{"formula": "Ga4PN3", "sg": "P-43m, cubic", "case": "+2% biaxial strain in the (111) plane", "xc": "PET-OMAD-S (machine-learned potential)", "strain-induced change in total energy [meV atom⁻¹]": 9.953, "half-trace of the in-plane stress tensor (compression negative) [GPa]": 5.805}